According to r2SCAN, the (11-20) facet of TaV3Ga2C2 (space group P3m1) (4.4 Å film) has a DOS within ~0.2 eV of EF of 0.507 states/eV per atom. According to PBEsol, the (11-20) surface of Mg4Pt2InAl (space group P-6m2) (9.0 Å film) has a work function φ of 4.18 eV. At the HSEsol level, the (0 0 1) facet of LaRh4Sn6 (space group I-42m) (4.8 Å film) (remark: doubtful: it includes the strain energy of another functional's geometry) shows an E_surf of 1.27 J/m2. According to rMS-RPBEl, Sc4AlAs3Se3 (space group Pmm2) (remark: doubtful) has a hole effective mass (harmonic mean over directions) of 1.720 mₑ. At the HSE06 level, V6AlSn (space group Pm-3) shows a DOS within ~0.4 eV of EF of 0.575 states/eV per atom, a spin polarisation in the vicinity of the Fermi level of -29.12 %, a maximum atom-resolved spin moment of 0.355 Bohr magnetons and a mixing enthalpy with respect to Pm-3n V3Sn and Pm-3n V3Al of 1.047 meV per atom. According to MACE-MPA-0 (machine-learned potential), the (11-20) facet of IrRhCoNi (space group R3m) (5.3 Å film) has an E_surf of 2.42 J/m2. According to optB88-vdW, the (0 1 0) facet of La2IrPd (space group Amm2) (3.9 Å film) has a work function φ of 1.74 eV. According to HSE06, the (10-10) facet of La3CSb (space group P6_3/mmc) (6.0 Å film) has a calculated bandgap energy of 0.00 eV. At the SOGGA level, the (1 0 0) facet of CsAlSe2 (space group C2/c) (10.6 Å film) shows an electron affinity (EA) of 2.40 eV. According to HSE12, Ta4WMn5 (space group P4/mmm) has a calculated bandgap energy of 0.00 eV. At the PET-OMAD-S (machine-learned potential) level, NbAu8 (space group I4/mmm) shows a K0 of 166 GPa. At the PBEsol level, the (0 1 0) facet of Ti5Nb (space group Amm2) (8.2 Å film) shows a DOS within ~0.2 eV of EF of 1.625 states/eV per atom. In the lab, Nb0.6Pd0.4 (alloy, α-Mn type, I-43m) shows a Debye temperature of 333 K. According to SevenNet-l3i5 (machine-learned potential), Nb3Pd2 (space group I4/mmm) has a second-order elastic constant C44 of 48.47 GPa, a Poisson's ratio from the Hill-averaged bulk and shear moduli of 0.443, a longitudinal wave speed cL in a polycrystal of 4.752 km/s, a speed of sound (shear waves, polycrystal) of 1.520 km/s and a Debye temperature ΘD from the average sound velocity of 200.7 K. According to HSE12s, Ba6Au2Al (space group Fmmm) has a DOS within ~0.4 eV of EF of 0.802 states/eV per atom. According to PBEsol+DMFT, a nanosheet of CrPS3Te (space group C2/m) (1 layer) has a largest long-lived d-shell local moment in the paramagnetic state of 3.174 Bohr magnetons and a highest instantaneous on-site magnetic moment of the d electrons of 3.387 Bohr magnetons. According to LDA, a nanosheet of Zr3TiSe2Te6 (space group P2/m) (1 layer) (remark: doubtful) has a work function φ of 5.12 eV. According to r2SCAN, the (11-20) facet of GdCuO2 (space group R-3m) (7.2 Å film) has a maximum atom-resolved spin moment of 6.896 Bohr magnetons. According to PBEsol, the (0 1 0) facet of Pt3In2Sb (space group Cmcm) (7.1 Å film) has a work function φ of 4.33 eV. At the r2SCAN level, a Li_{Pt} center in A15 Mo3Pt (space group Pm-3n) (1 in 8) shows a DOS within ~0.4 eV of EF of 0.908 states/eV per atom. At the PBEsol level, the (0 1 0) facet of Mg2HfO4 (space group C2/m) (8.2 Å film) shows a calculated Eg (direct) of 1.736 eV. According to HSE06, Mg3PdAl3Ge2 (space group P-62m) (remark: doubtful: it includes the strain energy of another functional's geometry) has an enthalpy of formation of -0.41 eV atom⁻¹. According to PBEsol+DMFT, Cd11RuTe12 (space group C2) has a largest long-lived d-shell local moment in the paramagnetic state of 1.668 Bohr magnetons and a highest instantaneous on-site magnetic moment of the d electrons of 2.006 Bohr magnetons. At the LDA level, In15GeN12As4 (space group Fmm2) shows a DOS within ~0.4 eV of EF of 0.093 states/eV per atom. According to HISS, the (010) surface of Mg2CdS2Se (space group Cmc21) (7.1 Å film) (remark: doubtful: it includes the strain energy of another functional's geometry) has an E_surf of 0.50 J/m2.